DFT results

We ran DFT (PBEsol) on a 6-atom Pd cluster on TiN(111) terminated by a complete NH layer at the positions of the next N layer (lowest-energy geometry found, no chemical reaction with the support) (remark: the same calculation in r2SCAN+rVV10 missed its lab check; an idealized termination) and found that its binding energy per atom against isolated adatoms (positive if bound) is 1.12 eV, its energy to detach one atom as an isolated adatom is 1.76 eV, its energy per atom relative to the bulk metal is 1.74 eV, its binding energy per atom against free atoms (positive if bound) is 2.70 eV, its energy to split into adsorbed clusters of 4 and 2 atoms is 2.59 eV and its energy to split into adsorbed clusters of 3 and 3 atoms is 3.16 eV.
We ran DFT (PBEsol) on Sn_6 cluster on α-cristobalite SiO2(101) functionalized with F at 4.9 per nm² (lowest-energy geometry found, no chemical reaction with the support) (remark: the same calculation in r2SCAN+rVV10 missed its lab check) and found that its binding energy per atom against isolated adatoms (positive if bound) is 2.76 eV, its energy to detach one atom as an isolated adatom is 3.75 eV, its energy to split into adsorbed clusters of 4 and 2 atoms is 4.51 eV and its energy to split into adsorbed clusters of 3 and 3 atoms is 5.08 eV.
We ran DFT (PBEsol) on Co_3/F:Si(100)-(2×1), each dimer atom singly F-capped (lowest-energy motif found, surface reactions not excluded) (remark: the same calculation in r2SCAN+rVV10 missed its lab check; an atom lies within the surface; it reacts with the surface, and a lower structure may well be missing) and found that its binding energy per atom against isolated adatoms (positive if bound) is -0.33 eV, its energy per atom relative to the bulk metal is 0.88 eV and its binding energy per atom against free atoms (positive if bound) is 4.94 eV.
We ran RPBE on a 6-atom Bi nanocluster on Ru(0001) with O occupying 25% of the hcp hollows in a (2×2) superstructure (lowest-energy geometry found, no chemical reaction with the support) (remark: the same calculation in r2SCAN+rVV10 missed its lab check; a larger cell may hold a lower, longer shape) and found that its binding energy per atom against isolated adatoms (positive if bound) is -0.49 eV, its energy to detach one atom as an isolated adatom is -1.30 eV, its binding energy per atom against free atoms (positive if bound) is 2.52 eV, its energy to split into adsorbed clusters of 4 and 2 atoms is -1.68 eV and its energy to split into adsorbed clusters of 3 and 3 atoms is -2.31 eV.